{"formula": "Sr2ZrSnO6", "sg": "I4/m, tetragonal", "case": "+2.25% (001) biaxial strain", "xc": "rSCAN", "mean electron mass [m_e]": 0.51}
{"formula": "YScTa2O8", "sg": "P2", "case": "+0.8% biaxial strain in the (001) plane", "xc": "GGA-PBE", "remark": "doubtful", "mean electron mass [m_e]": 1.95}
{"formula": "H2S", "sg": "P42nm", "xc": "PBEsol+D3(BJ)", "mean electron mass [m_e]": 0.59}
{"formula": "Nb2SnO6", "sg": "P-3m1, trigonal", "xc": "GLLB-SC", "remark": "doubtful", "mean electron mass [m_e]": 1.66}